First-principles data

## α-cristobalite SiO2(101) with 4.9 single silanols per nm², reaction O-H* + Ru(EtCp)(dmpd) → O-Ru(dmpd)* + EtCpH (first ligand exchange; dmpd = 2,4-dimethylpentadienyl), 1.63 nm² cell
transition-state theory on r²SCAN+rVV10 results
remark: this method missed its lab check on barriers; the products lie above the transition state
log k (base 10, s⁻¹) referenced to the adsorbed state, T = 100 °C: -10.5
log k (base 10, s⁻¹) referenced to the adsorbed state, T = 200 °C: -5.6
log k (base 10, s⁻¹) referenced to the adsorbed state, T = 300 °C: -2.4
log k (base 10, s⁻¹) referenced to the adsorbed state, T = 400 °C: -0.2

## Si(111) with one H on each top Si atom, etch step (*Si)SiF3 + HF(g) + NH3(g) → *SiH + NH3(g) + SiF4(g) (HF breaking the last Si-Si back bond, with NH3 as the proton's relay; once the site has reacted with 2 HF), 1.15 nm² surface cell
transition-state theory on rev-vdW-DF2//r²SCAN+rVV10 results
remark: r2SCAN+rVV10 missed its lab check on barriers
common logarithm of the elementary-step rate constant in s⁻¹ at 25 °C, referenced to the adsorbed state: 1.7
common logarithm of the elementary-step rate constant in s⁻¹ at 250 °C, referenced to the adsorbed state: 5.3
common logarithm of the elementary-step rate constant in s⁻¹ at 600 °C, referenced to the adsorbed state: 7.2

## otherwise clean Si0.5Ge0.5(001)-2×1, strained to the lattice of Si (−2.0%), reaction SiH2Cl* → SiH2* + Cl* (decomposition of an adsorbed fragment; the group's Cl moves to a surface Si atom that is three or more bonds from its site, and its Si atom bonds to a surface Ge atom that is two bonds from its site) at the two atoms of one dimer (Si-SiH2Cl and Si-Cl), 2.36 nm² cell
transition-state theory on rev-vdW-DF2//r²SCAN+rVV10 results
remark: r2SCAN+rVV10 missed its lab check on barriers; a state with two lone dangling bonds may have a lower, spin-polarized form; one random arrangement of the alloy; the reference surface relaxed to a lower form
log k (base 10, s⁻¹), 400 °C: 5.7
log k (base 10, s⁻¹), 600 °C: 7.1
log k (base 10, s⁻¹), 800 °C: 8.0
log k (base 10, s⁻¹), 1000 °C: 8.6

## H-covered Si(001)-2×1, with one Ga atom in the nearest like top site that isn't bonded to the site, reaction H* + H* → H2(g) (recombinative desorption) at neighbouring atoms of two dimers in one row (Si-H and Si-H), Ga with no H attached, in-plane cell area 2.36 nm2
transition-state theory on HSE06-D3(BJ)//r²SCAN+rVV10 results
remark: r2SCAN+rVV10 missed its lab check on barriers
log k (base 10, s⁻¹), 400 °C: -2.7
log k (base 10, s⁻¹), 600 °C: 1.2
log k (base 10, s⁻¹), 800 °C: 3.6
log k (base 10, s⁻¹), 1000 °C: 5.3

## (0001) surface of β-Si3N4 terminated by Cl (6.0 nm⁻²) and NH (6.0 nm⁻²), etch step (*N)2(*NH)SiCl + HF(g) + HF(g) → (*N)2(*NH)SiF + HCl(g) + HF(g) (HF replacing Cl, with a second HF as the proton's relay), 1.50 nm² surface cell
transition-state theory on rev-vdW-DF2//r²SCAN+rVV10 results
remark: r2SCAN+rVV10 missed its lab check on barriers
decadic logarithm of the barrier-crossing rate constant in s⁻¹ from the adsorbed state at 25 °C: -14.2
decadic logarithm of the barrier-crossing rate constant in s⁻¹ from the adsorbed state at 250 °C: -3.8
decadic logarithm of the barrier-crossing rate constant in s⁻¹ from the adsorbed state at 600 °C: 1.7

## GaN(0001) with co-adsorbed H on surrounding sites, reaction Mg(C5H5)2(g) + NH2* → NH(MgC5H5)* + C5H6(g) (exchange with a surface group; the two bonds swap partners) at a surface Ga atom, 0.75 ML H coverage, H on an adjacent Ga, 1.05 nm² surface cell
transition-state theory on rev-vdW-DF2//r²SCAN+rVV10 results
remark: not checked against measurements; the surface rearranged as it relaxed
base-10 logarithm of the rate constant (s⁻¹) at 700 °C, with an intermediate as the initial state: 4.8
base-10 logarithm of the rate constant (s⁻¹) at 900 °C, with an intermediate as the initial state: 6.3
base-10 logarithm of the rate constant (s⁻¹) at 1100 °C, with an intermediate as the initial state: 7.4

## hydroxylated α-Al2O3(0001) with 15.3 bridging OH/nm², reaction O-MoCl4* + H2O → O-MoCl3(OH)* + HCl (co-reactant's ligand exchange; following O-H* + MoCl5 → O-MoCl4* + HCl; the grafted Mo is bonded to one O of the surface), 1.37 nm² surface cell
transition-state theory on rev-vdW-DF2//r²SCAN+rVV10 results
remark: r2SCAN+rVV10 missed its lab check on barriers; the products lie above the transition state
log k (base 10, s⁻¹) referenced to the adsorbed state, T = 300 °C: 5.4
log k (base 10, s⁻¹) referenced to the adsorbed state, T = 400 °C: 6.3

## a-InGaZnO4 surface, OH coverage 6.9 nm⁻², reaction O-H* + SiH3(NiPr2) → O-SiH3* + HNiPr2 (first ligand exchange), 1.16 nm² surface cell
transition-state theory on HSE06-D3(BJ)//r²SCAN+rVV10 results
remark: r2SCAN+rVV10 missed its lab check on barriers; a higher saddle may lie on the way; one patch of a glass that a learned potential made
log k (base 10, s⁻¹) referenced to the adsorbed state, T = 100 °C: 3.2
log k (base 10, s⁻¹) referenced to the adsorbed state, T = 200 °C: 5.1
log k (base 10, s⁻¹) referenced to the adsorbed state, T = 300 °C: 6.4
log k (base 10, s⁻¹) referenced to the adsorbed state, T = 400 °C: 7.2

## unpassivated monoclinic WO3(001) surface, reaction MoO2Cl2 → MoO2Cl* + Cl* (dissociative adsorption), 1.08 nm² surface cell
transition-state theory on HSE06-D3(BJ)//r²SCAN+rVV10 results
remark: r2SCAN+rVV10 missed its lab check on barriers
log k (base 10, s⁻¹) referenced to the adsorbed state, T = 400 °C: 7.8

## clean Ge(001)-(2×1), reaction Sb (adatom) + Ge (top layer) → Sb (top layer) + Ge (adatom) (an adatom's exchange into the top layer), 2.56 nm² surface cell
transition-state theory on RPBE//r²SCAN+rVV10 results
remark: not checked against measurements
log k (base 10, s⁻¹), 300 °C: 6.6
log k (base 10, s⁻¹), 400 °C: 7.5
log k (base 10, s⁻¹), 500 °C: 8.2

## otherwise H-covered 4H-SiC(000-1), reaction CH3* → CH2* + H* (decomposition of an adsorbed fragment; the group's H moves to a surface C atom that is two bonds from its site) at two neighbouring top atoms (C-CH3 and bare C), 0.98 nm² cell
transition-state theory on ωB97M-V//r²SCAN+rVV10 with a CCSD(T) cluster correction results
remark: r2SCAN+rVV10 missed its lab check on barriers
log k (base 10, s⁻¹), 1100 °C: 8.0
log k (base 10, s⁻¹), 1350 °C: 8.8
log k (base 10, s⁻¹), 1600 °C: 9.4

## W(110) with 3.5 Cl/nm² on the terrace, etch step *WCl + *Cl → WCl2(g) (the W is an adatom, and takes Cl from the terrace), 1.13 nm² surface cell
transition-state theory on rev-vdW-DF2//r²SCAN+rVV10 results
remark: not checked against measurements; the products lie above the transition state
base-10 logarithm of the rate constant over the barrier, in s⁻¹, at 25 °C: 2.5
base-10 logarithm of the rate constant over the barrier, in s⁻¹, at 250 °C: 6.9
base-10 logarithm of the rate constant over the barrier, in s⁻¹, at 600 °C: 9.2

## hydroxylated monoclinic HfO2(001) with 7.6×10¹⁴ cm⁻² bridging OH groups, reaction O-H* + (O)2Hf(NEtMe)2* → (O)3Hf(NEtMe)* + HNEtMe (later ligand exchange; following O-H* + Hf(NEtMe)4 → O-Hf(NEtMe)3* + HNEtMe and then O-H* + O-Hf(NEtMe)3* → (O)2Hf(NEtMe)2* + HNEtMe; the grafted Hf is bonded to three O of the surface), 1.06 nm² surface cell
transition-state theory on HSE06-D3(BJ)//r²SCAN+rVV10 results
remark: r2SCAN+rVV10 missed its lab check on barriers; may be largely strain
log k (base 10, s⁻¹), 100 °C: 3.2
log k (base 10, s⁻¹), 200 °C: 5.3
log k (base 10, s⁻¹), 300 °C: 6.7
log k (base 10, s⁻¹), 400 °C: 7.7

## clean (0001) surface of Ru, reaction WF4* → WF3* + F* (further dissociation; following WF6 → WF5* + F* and then WF5* → WF4* + F*; the grafted W is bonded to three Ru of the surface), 1.01 nm² surface cell
transition-state theory on r²SCAN+rVV10 results
remark: not checked against measurements
log k (base 10, s⁻¹), 100 °C: -1.2
log k (base 10, s⁻¹), 200 °C: 1.9
log k (base 10, s⁻¹), 300 °C: 3.8
log k (base 10, s⁻¹), 400 °C: 5.2

## unpassivated monoclinic ZrO2(-111) surface, reaction HfCl3* → HfCl2* + Cl* (further dissociation; following HfCl4 → HfCl3* + Cl*; the grafted Hf is bonded to two O of the surface), 1.33 nm² surface cell
transition-state theory on r²SCAN+rVV10 results
remark: not checked against measurements
log k (base 10, s⁻¹), 100 °C: 2.6
log k (base 10, s⁻¹), 200 °C: 4.7
log k (base 10, s⁻¹), 300 °C: 6.1
log k (base 10, s⁻¹), 400 °C: 7.1

## clean Si(001)-2×1, with one Sn atom in the nearest like top site that isn't bonded to the site, reaction GeH4(g) → GeH3* + H* (dissociative adsorption) at the two atoms of one dimer (bare Si and bare Si), 2.36 nm² cell
transition-state theory on HSE06-D3(BJ)//r²SCAN+rVV10 results
remark: r2SCAN+rVV10 missed its lab check on barriers
log k (base 10, s⁻¹) referenced to the adsorbed state, T = 800 °C: 10.6
log k (base 10, s⁻¹) referenced to the adsorbed state, T = 1000 °C: 10.8

## clean Ge(001)-(2×1) apart from the reaction site, reaction CH3* + H* → CH4(g) (recombinative desorption) at the two atoms of one dimer (Ge-CH3 and Ge-H), 2.56 nm² surface cell
transition-state theory on rev-vdW-DF2//r²SCAN+rVV10 results
remark: r2SCAN+rVV10 missed its lab check on barriers
log k (base 10, s⁻¹), 300 °C: -5.5
log k (base 10, s⁻¹), 400 °C: -2.6
log k (base 10, s⁻¹), 500 °C: -0.5

## clean (110) surface of Mo, reaction C5H5* + H* → CpH (ligand's removal by adsorbed hydrogen; following CpH → C5H5* + H*), 1.12 nm² surface cell
transition-state theory on RPBE//r²SCAN+rVV10 results
remark: not checked against measurements; the products lie above the transition state
log k (base 10, s⁻¹), 100 °C: 0.7
log k (base 10, s⁻¹), 200 °C: 3.4
log k (base 10, s⁻¹), 300 °C: 5.1
log k (base 10, s⁻¹), 400 °C: 6.3

## β2 phase of the otherwise clean GaAs(001)-(2×4) surface, reaction C2H5* → H* + C2H4(g) (β-hydride elimination; the group's β H atom goes to a surface As atom that is bonded to its site) at a threefold atom at the trench's edge and the dimer atom that it bears (Ga-C2H5 and bare As), 2.55 nm² surface cell
transition-state theory on r²SCAN+rVV10 results
remark: not checked against measurements; the products lie above the transition state
log k (base 10, s⁻¹), 400 °C: 3.0
log k (base 10, s⁻¹), 550 °C: 4.8
log k (base 10, s⁻¹), 700 °C: 6.1

## InN(0001) with adsorbed H, reaction Mg(C5H5)2(g) + H* → MgC5H5* + C5H6(g) (exchange with a surface group; the molecule's C atom bonds to the surface group's H atom, and the rest of the molecule stays on the surface) at a surface In atom, θ(H) = 3/4, in-plane cell area 1.30 nm²
transition-state theory on r²SCAN+rVV10 results
remark: not checked against measurements
base-10 logarithm of the rate constant (s⁻¹) at 400 °C, with an intermediate as the initial state: 4.2
base-10 logarithm of the rate constant (s⁻¹) at 550 °C, with an intermediate as the initial state: 5.9
base-10 logarithm of the rate constant (s⁻¹) at 700 °C, with an intermediate as the initial state: 7.1

## otherwise clean Si0.75Ge0.25(001)(2×1), reaction H* + H* → H2(g) (recombinative desorption) at neighbouring atoms of two dimers in one row (Si-H and Si-H), 2.41 nm² surface cell
transition-state theory on r²SCAN+rVV10 results
remark: this method missed its lab check on barriers; one random arrangement of the alloy
log k (base 10, s⁻¹), 400 °C: -1.2
log k (base 10, s⁻¹), 600 °C: 2.1
log k (base 10, s⁻¹), 800 °C: 4.2
log k (base 10, s⁻¹), 1000 °C: 5.7